When an O atom (neighbours In at 2.12 Å (which has 4 O), In at 2.15 Å (6 O), In at 2.32 Å (6 O), In at 2.35 Å (6 O); 3.56 Å from the defect) at interstitial H (charge -1; as H on metal; nearest metals In at 2.0 Å, In at 2.1 Å, In at 2.4 Å, In at 2.8 Å and In at 3.3 Å) in amorphous In2O3 is calculated with HSE06 ΔSCF on r2SCAN geometries (remark: not checked against measurements; a learned potential made the glass; usually not the lowest form at this charge; without the cell's charged background, about 0.2 eV higher per unit of positive charge), the core-electron binding energy shift ΔCEBE of O 1s from the O mean in the defect-free film is 0.01 eV.

When the reaction CO* → C* + O* on Al-terminated RuAl(100) precovered with 11.2 CO per nm² (A = 1.07 nm²) is calculated with RPBE//rev-vdW-DF2 (remark: the surface itself rearranges), the forward barrier E_a,fwd, referenced to the adsorbed reactant is 3.35 eV and the apparent activation barrier, referenced to the gas-phase reactant is 3.37 eV.

We ran r2SCAN+rVV10 on a Pbcn TiO2 (001) slab model (α-PbO2 prototype, 6 cation layers, no substrate) (2×1 slab with HF adsorbed on both sides, 2 per 50 Å² on each, indexed to a 4.5 × 5.5 × 4.9 Å cell) (remark: not checked against measurements) and found that its average net cation charge from Bader analysis in cation layer 1 from the surface, mean of both surfaces is 2.34 e, its average net cation charge from Bader analysis in cation layer 2 from the surface, mean of both surfaces is 2.34 e and its average net cation charge from Bader analysis in cation layer 3 from the surface, mean of both surfaces is 2.35 e.

When an O atom (bonded to 2 In and 2 Ga; 2.44 Å from the defect) at an O vacancy holding two H (charge 0; as two H on metals; the missing O was bonded to 3 In and 1 Ga; nearest metals In at 2.1 Å, Ga at 2.2 Å, In at 2.3 Å, In at 2.4 Å and In at 3.3 Å) in amorphous In-Ga oxide (In:Ga = 3:1) is calculated with LAK on r2SCAN geometries (remark: such values missed their lab check; a learned potential made the glass), the ¹⁷O C_Q is 3.17 MHz.